crystal & system & method & remark & one-third of the trace of the ¹⁷O hyperfine tensor [MHz] & smallest-magnitude principal value of the ¹⁷O hyperfine tensor [MHz] & principal value of A(¹⁷O) with the second-largest magnitude [MHz] & ¹⁷O hyperfine coupling A_zz (largest-magnitude principal value) [MHz] \\
\hline
a-InGaZnO₄ & O atom (neighbours Ga at 1.90 Å (which has 5 O), Zn at 1.98 Å (3 O), In at 2.19 Å (4 O), In at 2.42 Å (4 O); 2.84 Å from the defect) at an O vacancy (charge +1; the missing O was bonded to 2 In, 1 Ga and 1 Zn; nearest metals Zn at 2.2 Å, In at 2.2 Å, In at 2.4 Å, Ga at 2.8 Å and Zn at 3.2 Å) & LAK on r²SCAN geometries & not checked against measurements; a learned potential made the glass; it may ionize in a larger cell; this form is never the stable one in HSE06 & -110 & -99.0 & -99.0 & -131 \\